First-principles data

PBEsol gives tetragonal CoNi₂Pt₂ (I4mm) a lattice parameter a of 2.647 Å and a c-axis length of 17.73 Å. r2SCAN gives Cu-site Co in cubic Cu₄ScSn (F4̄3m) (1 in every 16 substituted) an energy of substitution of -0.3 eV. HISS gives a neutral vacancy on the Sc sublattice (14-fold site) in orthorhombic CoCu₂Sc₃ (Cmmm) (24-atom simulation cell) a mean density of states in a window of roughly ±0.4 eV centred on E_F of 0.613 states/eV per atom, a spin polarization near E_F of -8.33 %, a net spin magnetisation per cell of 1.236 μB and a largest single-site spin moment (m_max) of 1.771 μB. r2SCAN+D3(BJ) predicts that a freestanding sheet of monoclinic Br₂CdI₂Pb (C2/m) (2-layer-thick film) (remark: doubtful) has an effective mass of electrons of 0.80 mₑ. r2SCAN+D3(BJ) gives Cd-site In in monoclinic Br₆Cd₂Sn (C2/m) (1 in every 8 substituted) a lattice parameter a of 17.27 Å, a lattice constant b of 4.096 Å, a c-axis length of 8.023 Å, a ⟨d⟩ from the doped site to its 6 NNs of 2.919 Å and a volumetric strain based on volume per atom of 0.828 %. LDA gives In7GaSe4S4 (P1) a computed HOMO-LUMO gap of 0.138 eV. r2SCAN+SOC gives the (010) surface of NbMo4 (Fmmm) (4.5 Å film) a mean density of states in a window of roughly ±0.2 eV centred on E_F of 0.862 states/eV per atom. r2SCAN predicts that a neutral vacancy on the Ca sublattice (site 1 of 2) in trigonal Au₂Ca₂PSb (P3m1) (24-atom simulation cell) (remark: doubtful) has a mean density of states in a window of roughly ±0.4 eV centred on E_F of 0.248 states/eV per atom. PET-OMat-S (machine-learned potential) gives tetragonal RuSc₂Zn₄ (P4/nmm) a shear modulus (VRH average) of 50.84 GPa, a Young's modulus (Voigt–Reuss–Hill average) of 129.9 GPa, an elastic constant C11 of 157.8 GPa, an elastic constant C12 of 77.71 GPa, an elastic constant C13 of 60.67 GPa and an elastic constant C33 of 164.5 GPa. HSEsol gives Hf-site Al in 1T-HfTe₂ (1 in every 9 substituted) a mean density of states in a window of roughly ±0.4 eV centred on E_F of 0.162 states/eV per atom. MACE-MPA-0 (machine-learned potential) gives a (101̄0)-oriented surface of hexagonal GaMgSc (P6₃/mmc) (thickness t = 8.2 Å) a surface formation energy of 1.4 J m⁻². SevenNet-0+D3(BJ) (machine-learned potential) predicts that monoclinic Al₂S₃Se₂ (C2/m) has an enthalpy of formation of -0.6 eV atom⁻¹. PET-OMat-S (machine-learned potential) predicts that rhombohedral Fe₅Mn₃ (R3̄m) (remark: not the ground state; without LO-TO splitting) has a highest phonon wavenumber at q = 0 (without LO–TO splitting) of 241 cm⁻¹. r2SCAN gives a (010)-oriented surface of monoclinic IrP₂ (P2₁/c) (thickness t = 11.6 Å) a computed minimum direct band gap of 0.420 eV. rev-vdW-DF2 gives cubic AlCuNiZr (F4̄3m) a mean density of states in a window of roughly ±0.4 eV centred on E_F of 0.466 states/eV per atom. r2SCAN+rVV10 gives a (110)-oriented surface of cubic CoGaHfNi (F4̄3m) (thickness t = 4.2 Å) (remark: doubtful) a mean density of states in a window of roughly ±0.2 eV centred on E_F of 0.567 states/eV per atom.